Computed values

formula; system; functional; remark; result
pair of neutral Kr and Lu atoms in vacuum; lowest electronic state found, relative to the separate atoms; scalar-relativistic ωB97M-V; not checked against measurements; "interatomic potential energy U(r) at r = 1.4 Å 45.10 eV; interatomic potential energy U(r) at r = 1.5 Å 31.45 eV; interatomic potential energy U(r) at r = 1.6 Å 22.08 eV; interatomic potential energy U(r) at r = 1.8 Å 11.00 eV; interatomic potential energy U(r) at r = 2 Å 5.554 eV; interatomic potential energy U(r) at r = 2.2 Å 2.873 eV"
wz-Al₀.₆₇Sc₀.₃₃N with a cation-site La concentration of 16.7%; (0001) film at 0% biaxial strain, one quasi-random Al24Sc16La8N48 cell; DFT-PBEsol; not checked against measurements; longitudinal acoustic velocity along c (open circuit) 7.10 km/s
reaction Ni(Me-amd)* → Ni* + Me-amd* on Al/Ni-terminated NiAl(110); Me-amd: N,N'-dimethylacetamidinate; RPBE//rev-vdW-DF2; the saddle has no imaginary mode on a rigid slab; activation energy from the adsorbed reactant 0.78 eV
aqueous conversion of [Al(C2H5NO2)(OH)(H2O)4]²⁺ (octahedral, singlet, ligand bound by 1 carboxyl O, protonated at amine N) to [Al(C2H4NO2)(H2O)4]²⁺ (octahedral, singlet, ligand bound by 1 amine N and 1 carboxyl O); "balanced by liquid water; ligand, in any protonation state: glycinate"; PBE0-D3(BJ)/SMD//B3LYP-D4 with no outer waters; not checked against measurements; standard Gibbs free energy change at 25 °C -2.8 kJ mol⁻¹
gas-phase dissociative ionization e⁻ + SnH(vinyl) → Sn(vinyl)⁺ + H + 2 e⁻; -; B2GP-PLYP-D3(BJ)//ωB97X-D3(BJ); not checked against measurements; thermochemical onset at 0 K 9.20 eV
amorphous In-Ga-Zn oxide (In:Ga:Zn = 1:3:2); "metal with the most spin at an O vacancy holding one H (charge 0; with one electron trapped on metals)"; LAK on r2SCAN geometries; "not checked against measurements; a learned potential made the glass; the isotropic part lacks core polarization; such forms are almost never the stable ones; some sites may ionize in a larger cell"; "isotropic ⁶⁹Ga hyperfine coupling (mean over 14 sites where that is Ga) 2135 MHz; isotropic ⁶⁹Ga hyperfine coupling (lowest of 14 sites where that is Ga) 1101 MHz; isotropic ⁶⁹Ga hyperfine coupling (highest of 14 sites where that is Ga) 3825 MHz; scatter (1σ) of the isotropic ⁶⁹Ga hyperfine coupling (over 14 sites where that is Ga) 758 MHz"
Ru(cyclo[CCHCHCHCHCH])(tmm) adsorbed on Ru(0001); tmm: trimethylenemethane; optB88-vdW//rev-vdW-DF2; the same calculation in rev-vdW-DF2 missed its lab check; formation energy, ΔE_form, using solid Ru, CH₄ gas and H₂ gas as references 8.25 eV
clean, distorted cubic TaN(100) surface; O atom (bonded to H and C, and to Ta of the surface) of intact adsorbed HCOOH, coverage 0.65 per nm²; r2SCAN+rVV10; "the thin slab distorts; the surface is metastable, as it has a lower form; at best metastable, as a reacted form is lower"; "O-H bond distance 0.97 Å; O-C bond distance 1.55 Å; d(O–Ta_surf) 2.23 Å; height h above the top non-H atom of the adsorbate-free slab 1.6 Å"
pristine TiN(100); "C atom (bonded to 3 H and N; one of 4 alike) of intact adsorbed SiMe2(NMe2)2, coverage 0.86 per nm²"; r2SCAN on r2SCAN+rVV10 geometries; -; "Q_Bader of C (ground state) 0.28 e; initial-state C 1s CLS range over like atoms (max − min) 0.09 eV"
fluorinated silica glass (SiOF) at 7 at.% F (simulated as Si₃₆F₈O₆₈); reaction Si-O + HF → Si-F + H-O of one molecule with one Si-O bond, at one 1.62 Å bond picked for a low transition state, with the attacked Si bonded to 1 F and 3 O, and the leaving O to 2 Si at an angle of 122° to the bond; r2SCAN on r2SCAN+rVV10 geometries; "the same calculation in r2SCAN+rVV10 missed its lab check on reaction energies; the glass is a bond-switching model; the attacked bond doesn't fully break"; net reaction energy E_rxn (reference: molecule in vacuum and empty glass matrix, negative values favorable) -0.06 eV
α-cristobalite SiO2(101) with 4.9 single silanols per nm²; band of the symmetric C-H stretch of CH3 bonded to N (4 modes per cell) at the reacting site after the step O-H* + SiMe2(NMe2)2 → O-SiMe(NMe2)2* + CH4, 1.6 nm² cell; rev-vdW-DF2; "such values missed their lab check in r2SCAN+rVV10; the product may have lower forms"; mean harmonic wavenumber weighted by IR intensity 2876 cm-1
formation of MoOCl₂ and HCl from MoOCl₃ and a free H atom via gas-phase abstraction; -; transition-state theory with Eckart tunneling on ωB97M-V//ωB97X-D3(BJ); not checked against measurements; "base-10 logarithm of the high-pressure-limit probability of reaction per collision at 100 °C -5.4; base-10 logarithm of the high-pressure-limit probability of reaction per collision at 200 °C -4.8; base-10 logarithm of the high-pressure-limit probability of reaction per collision at 300 °C -4.3; base-10 logarithm of the high-pressure-limit probability of reaction per collision at 400 °C -3.9"